Calculated properties

Q: What does r2SCAN meta-GGA give for Ag4Lu in #87 (remark: metallic, and in good metals electrons carry most of the heat)?
A: The electronic thermal conductivity from the Wiedemann–Franz law at 300 K is 83 W m⁻¹ K⁻¹, the bulk-to-shear modulus ratio is 2.91, the vl is 3.64 km/s, the transverse speed of sound is 1.77 km/s, the Debye sound velocity vD is 1.99 km/s, the Debye temperature θD is 223 K and the κ_min is 0.57 W m⁻¹ K⁻¹.

Q: What does r2SCAN meta-GGA give for SrMgGa4 in P6/mmm (remark: metallic, and in good metals electrons carry most of the heat)?
A: The electronic thermal conductivity from the Wiedemann–Franz law at 300 K is 27 W m⁻¹ K⁻¹, the bulk-to-shear modulus ratio is 3.08, the vl is 3.75 km/s, the transverse speed of sound is 1.78 km/s, the Debye sound velocity vD is 2.00 km/s, the Debye temperature θD is 216 K and the κ_min is 0.53 W m⁻¹ K⁻¹.

Q: What does r2SCAN meta-GGA give for Nb3Ta2Zr in #123 (remark: metallic, and in good metals electrons carry most of the heat)?
A: The Wiedemann–Franz estimate of the electron thermal conductivity in PBEsol at 300 K is 18 W m⁻¹ K⁻¹, the bulk-to-shear modulus ratio is 4.07, the vl is 4.38 km/s, the transverse speed of sound is 1.88 km/s, the Debye sound velocity vD is 2.13 km/s, the Debye temperature θD is 238 K and the κ_min is 0.64 W m⁻¹ K⁻¹.

Task: estimate the r2SCAN+rVV10 result for AuCuBa2P2 in #187 (remark: metallic, and in good metals electrons carry most of the heat).
Answer: Wiedemann–Franz estimate of the electron thermal conductivity in PBEsol at 300 K 14 W m⁻¹ K⁻¹, bulk-to-shear modulus ratio 1.80, vl 4.15 km/s, transverse speed of sound 2.34 km/s, Debye sound velocity vD 2.61 km/s, Debye temperature θD 268 K and κ_min 0.59 W m⁻¹ K⁻¹

Task: estimate the r2SCAN meta-GGA result for GaCoGe in #129 (remark: metallic, and in good metals electrons carry most of the heat).
Answer: Wiedemann–Franz estimate of the electron thermal conductivity in PBEsol at 300 K 32 W m⁻¹ K⁻¹, bulk-to-shear modulus ratio 1.63, vl 5.54 km/s, transverse speed of sound 3.22 km/s, Debye sound velocity vD 3.57 km/s, Debye temperature θD 439 K and κ_min 1.1 W m⁻¹ K⁻¹

Q: What does r2SCAN meta-GGA give for Sc2PdCu2 in I4/mmm (remark: metallic, and in good metals electrons carry most of the heat)?
A: The electronic thermal conductivity from the Wiedemann–Franz law at 300 K is 52 W m⁻¹ K⁻¹, the bulk-to-shear modulus ratio is 2.60, the vl is 5.12 km/s, the transverse speed of sound is 2.58 km/s, the Debye sound velocity vD is 2.90 km/s, the Debye temperature θD is 342 K and the κ_min is 0.90 W m⁻¹ K⁻¹.

Task: estimate the r2SCAN meta-GGA result for SnMgDy in #139 (remark: metallic, and in good metals electrons carry most of the heat).
Answer: electronic thermal conductivity from the Wiedemann–Franz law at 300 K 29 W m⁻¹ K⁻¹, bulk-to-shear modulus ratio 1.46, vl 4.23 km/s, transverse speed of sound 2.53 km/s, Debye sound velocity vD 2.80 km/s, Debye temperature θD 284 K and κ_min 0.60 W m⁻¹ K⁻¹

Task: estimate the r2SCAN meta-GGA result for MoSi2-type PdTi2 (remark: metallic, and in good metals electrons carry most of the heat).
Answer: electronic thermal conductivity from the Wiedemann–Franz law at 300 K 47 W m⁻¹ K⁻¹, bulk-to-shear modulus ratio 2.33, vl 5.84 km/s, transverse speed of sound 3.05 km/s, Debye sound velocity vD 3.41 km/s, Debye temperature θD 404 K and κ_min 1.0 W m⁻¹ K⁻¹

Task: estimate the r2SCAN meta-GGA result for Zn2MgY in #225 (remark: metallic, and in good metals electrons carry most of the heat).
Answer: electronic thermal conductivity from the Wiedemann–Franz law at 300 K 64 W m⁻¹ K⁻¹, bulk-to-shear modulus ratio 1.55, vl 4.86 km/s, transverse speed of sound 2.86 km/s, Debye sound velocity vD 3.17 km/s, Debye temperature θD 350 K and κ_min 0.81 W m⁻¹ K⁻¹

Q: What does r2SCAN meta-GGA give for Sc4SnC2Se in P-6m2 (remark: metallic, and in good metals electrons carry most of the heat)?
A: The electronic thermal conductivity from the Wiedemann–Franz law at 300 K is 15 W m⁻¹ K⁻¹, the bulk-to-shear modulus ratio is 1.43, the vl is 6.62 km/s, the transverse speed of sound is 3.98 km/s, the Debye sound velocity vD is 4.41 km/s, the Debye temperature θD is 506 K and the κ_min is 1.2 W m⁻¹ K⁻¹.

Q: What does r2SCAN meta-GGA give for CuGe in #194 (remark: metallic, and in good metals electrons carry most of the heat)?
A: The electronic thermal conductivity from the Wiedemann–Franz law at 300 K is 74 W m⁻¹ K⁻¹, the bulk-to-shear modulus ratio is 3.03, the vl is 4.58 km/s, the transverse speed of sound is 2.19 km/s, the Debye sound velocity vD is 2.46 km/s, the Debye temperature θD is 296 K and the κ_min is 0.81 W m⁻¹ K⁻¹.

Task: estimate the r2SCAN meta-GGA result for ZnRh5Sc2B2 in #127 (remark: metallic, and in good metals electrons carry most of the heat).
Answer: electronic thermal conductivity from the Wiedemann–Franz law at 300 K 20 W m⁻¹ K⁻¹, bulk-to-shear modulus ratio 2.27, vl 6.09 km/s, transverse speed of sound 3.21 km/s, Debye sound velocity vD 3.58 km/s, Debye temperature θD 453 K and κ_min 1.3 W m⁻¹ K⁻¹

Q: What does r2SCAN+rVV10 give for Ga2Zn2SrBa2 in #166 (remark: metallic, and in good metals electrons carry most of the heat)?
A: The electronic thermal conductivity at 300 K from the Wiedemann–Franz law (r2SCAN) is 8.3 W m⁻¹ K⁻¹, the bulk-to-shear modulus ratio is 2.08, the vl is 2.55 km/s, the transverse speed of sound is 1.38 km/s, the Debye sound velocity vD is 1.54 km/s, the Debye temperature θD is 144 K and the κ_min is 0.29 W m⁻¹ K⁻¹.

Q: What does r2SCAN meta-GGA give for Ru2RhAl3 in Cmmm (remark: metallic, and in good metals electrons carry most of the heat)?
A: The electronic thermal conductivity from the Wiedemann–Franz law at 300 K is 91 W m⁻¹ K⁻¹, the bulk-to-shear modulus ratio is 1.80, the vl is 6.87 km/s, the transverse speed of sound is 3.89 km/s, the Debye sound velocity vD is 4.32 km/s, the Debye temperature θD is 544 K and the κ_min is 1.5 W m⁻¹ K⁻¹.

Q: What does r2SCAN meta-GGA give for InRhZr in #189 (remark: metallic, and in good metals electrons carry most of the heat)?
A: The electronic thermal conductivity from the Wiedemann–Franz law at 300 K is 5.1 W m⁻¹ K⁻¹, the bulk-to-shear modulus ratio is 4.66, the vl is 4.35 km/s, the transverse speed of sound is 1.78 km/s, the Debye sound velocity vD is 2.01 km/s, the Debye temperature θD is 225 K and the κ_min is 0.62 W m⁻¹ K⁻¹.

Task: estimate the r2SCAN meta-GGA result for Sn4NiCo in #123 (remark: metallic, and in good metals electrons carry most of the heat).
Answer: electronic thermal conductivity from the Wiedemann–Franz law at 300 K 77 W m⁻¹ K⁻¹, bulk-to-shear modulus ratio 2.15, vl 4.43 km/s, transverse speed of sound 2.37 km/s, Debye sound velocity vD 2.65 km/s, Debye temperature θD 293 K and κ_min 0.70 W m⁻¹ K⁻¹